First-principles data

DFT-PBEsol run on diffusion of the Al vacancy along the metastable form of the coincidence interface of Al3Sc(111) with N-terminated wurtzite AlN(000-1), domain-matched at 4:13 surface unit cells, 13.9° twist, AlN carrying strains of 3.2% and 3.2% (remark: the same calculation in r2SCAN missed its lab check; an idealized interface; the clean interface may be only metastable) finished: ΔEm ([101̄]) = 1.46 eV, ΔEm ([1̄21̄]) = 1.46 eV, lowest-direction migration energy relative to bulk = 0.47 eV, migration barrier in the easiest direction minus the bulk's, plus the segregation energy = -0.69 eV
RPBE run on Al (No. 225), Oᵢ migration, path: the lowest for long-range travel finished: barrier height for migration = 1.01 eV
DFT (r2SCAN) run on cubic In₂O₃, Laᵢ migration, path: the lowest for long-range travel, charge +3 (remark: not checked against measurements) finished: barrier height for migration = 2.36 eV, migration volume ΔVm = ∂Em/∂P = 10.2 Å³, minimum ∂Em/∂ε_biax over orientations, (001) plane, tensile strain positive = -194 meV/%, dE_m/dε for in-plane biaxial strain, (001) plane (ε > 0 in tension, max. over orientations) = 1 meV/%, min. dE_m/dε over orientations (uniaxial stress ∥ [110], tensile ε > 0) = -109 meV/%, upper limit over orientations of the slope of hopping barrier versus tensile strain, uniaxial loading along [110] = 70 meV/%
DFT-PBEsol run on alpha-Ti, migration of the Si_Ti–v_Ti pair, path: the lowest for long-range travel within one plane finished: barrier height for migration = 1.13 eV
optB86b-vdW on r2SCAN geometries run on MoN (No. 62), Mo vacancy migration, diffusion of a constituent element, unit-cell lengths b < c < a (remark: not checked against measurements; the perfect host can distort, which makes this less sure; a lower path may be missing; activation energies built on it missed their lab check) finished: 3D migration barrier = 2.91 eV
hybrid DFT (HSE06) run on 4H-SiC, Oᵢ migration, path: the lowest for long-range travel within one plane, charge -2 (remark: not checked against measurements) finished: barrier height for migration = 3.31 eV, migration volume ΔVm = ∂Em/∂P = 1.8 Å³
hybrid DFT (HSE06) run on 2H-AlN, migration of the Sc_Al–v_Al pair, path: the lowest for long-range travel within one plane, charge -3 (remark: not checked against measurements) finished: barrier height for migration = 2.53 eV
RPBE on r2SCAN geometries run on Ti₂CN (No. 141), Ru diffusion by exchange with a vacancy, ordered alloy, substitutional on the Ti site, paired with a Ti vacancy (remark: not checked against measurements; activation energies built on it missed their lab check) finished: 3D migration barrier = 3.82 eV, highest transition-state energy among the impurity hops, referenced to the ground-state impurity–vacancy complex = 3.90 eV